Computed values

When the fourth intermediate in the aqueous oxidation of the Ga-As bond of GaCl2(H2O)-AsH2 (a cluster model of GaAs) by Br2 (3 further explicit waters, etchant at 1 mol/L, multistep oxidation; at this point: with the bond whole and a new group other than water on the metal after the oxidant has split) is calculated with ωB97M-V/SMD//B3LYP-D4, the WBI of the Ga–As bond to the leaving group is 0.58, the IAO atomic charge at the Ga centre is 0.73 e, the net atomic charge of the leaving As from IAO population analysis is 0.77 e and the Wiberg bond index of the newly formed Ga–Br bond is 0.56. We ran scalar-relativistic MP2 on a two-atom system of uncharged Mn and Zn in free space (lowest potential curve found, separated-atom asymptote set to zero) (remark: not checked against measurements) and found that its V(r = 0.6 Å) is 635.8 eV, its V(r = 0.7 Å) is 366.1 eV, its V(r = 0.8 Å) is 223.7 eV, its V(r = 0.9 Å) is 140.2 eV, its V(r = 1 Å) is 87.51 eV and its V(r = 1.1 Å) is 56.51 eV. We ran DLPNO-CCSD(T)/CBS//B3LYP-D4 plus ωB97M-V/SMD solvation on the aqueous cleavage of the Si-O bond of Si(OH)3-OH by HF2⁻ with NH4⁺ (3 extra explicit H2O, [preassociated etchant] = 1 M, associative mechanism) (remark: this method missed its lab check; the change with temperature is unreliable) and found that its decadic logarithm of the Eyring–Polanyi rate per bond in s⁻¹ at 80 °C with the pre-formed etchant complex at 1 mol dm⁻³ is 3.0. When an O atom (bonded to 2 Ga and 1 Zn at 1.87 to 2.03 Å) in low-density a-InGaZnO4 model with ρ = 5.53 g·cm⁻³ (pristine structure from quench run 3) is calculated with r2SCAN with semicore states (remark: such values missed their lab check; a learned potential made the glass), the nuclear quadrupole coupling constant C_Q of ¹⁷O is 4.40 MHz.